Calculated properties

When tetragonal SrRuO3 (I4/mcm) (+2% uniaxial strain along [001]) is calculated with MACE-MPA-0 (machine-learned potential) (remark: without LO-TO splitting), the highest-frequency Γ mode without LO–TO splitting is 594 1/cm.

When trigonal MnSeF (P3m1) (+2.25% shear strain between [11-20] and [1-100]) is calculated with rVV10 (remark: without LO-TO splitting), the highest-frequency Γ mode without LO–TO splitting is 297 1/cm.

We ran MACE-MPA-0 (machine-learned potential) on tetragonal Y2CuZnAs2O2 (P-4m2) (+2.4% biaxial strain in the (110) plane, other dimensions held) (remark: without LO-TO splitting) and found that its highest-frequency Γ mode without LO–TO splitting is 457 1/cm.

We ran DFT (PBEsol) on tetragonal Ga2AlN3 (I-4m2) (-0.75% biaxial strain in the (110) plane) (remark: without LO-TO splitting) and found that its highest-frequency Γ mode without LO–TO splitting is 738 1/cm.

When hexagonal Na2ZrF6 (P-62m) is calculated with DFT (PBEsol) (remark: without LO-TO splitting), the highest-frequency Γ mode without LO–TO splitting is 496 1/cm.

We ran hybrid DFT (HSE06) on hexagonal SrHgSn (P63mc) (+2% uniaxial strain along [0001], other dimensions held) (remark: without LO-TO splitting) and found that its highest-frequency Γ mode without LO–TO splitting is 133 1/cm.

When In2CuO4 (P4/ncc) is calculated with DFT (PBEsol) (remark: not the ground state; without LO-TO splitting), the highest-frequency Γ mode without LO–TO splitting is 577 1/cm.

When Pd7In (I4/mmm) is calculated with GFN1-xTB (tight binding) (remark: without LO-TO splitting), the highest-frequency Γ mode without LO–TO splitting is 185 1/cm.

We ran DFT (PBEsol) on hexagonal TiWAl (P63/mmc) (remark: without LO-TO splitting) and found that its highest-frequency Γ mode without LO–TO splitting is 389 1/cm.

When orthorhombic Ba2ScO3 (Immm) is calculated with DFT (PBEsol) (remark: without LO-TO splitting), the highest-frequency Γ mode without LO–TO splitting is 453 1/cm.

We ran DFT (LDA) on SnGe2Si5 (Pmm2) (-3.6% biaxial strain in the (100) plane, other dimensions held) (remark: without LO-TO splitting) and found that its highest-frequency Γ mode without LO–TO splitting is 513 1/cm.

We ran DFT (PBEsol) on trigonal TaZrC (P3m1) (remark: without LO-TO splitting) and found that its highest-frequency Γ mode without LO–TO splitting is 609 1/cm.

We ran DFT (PBEsol) on rhombohedral FrLuSe2 (R-3m) (+0.8% biaxial strain in the (10-10) plane) (remark: without LO-TO splitting) and found that its highest-frequency Γ mode without LO–TO splitting is 166 1/cm.

We ran PET-MAD-S 1.6 (machine-learned potential) on SrAs3 (C2/m) (on the lattice of BaAs3) (remark: without LO-TO splitting) and found that its highest-frequency Γ mode without LO–TO splitting is 230 1/cm.

When tetragonal Ni5Cu (P4/mmm) is calculated with DFT (PBEsol) (remark: without LO-TO splitting), the highest-frequency Γ mode without LO–TO splitting is 302 1/cm.

When hexagonal ZrTaSi (P-62m) is calculated with DFT (PBEsol) (remark: without LO-TO splitting), the highest-frequency Γ mode without LO–TO splitting is 449 1/cm.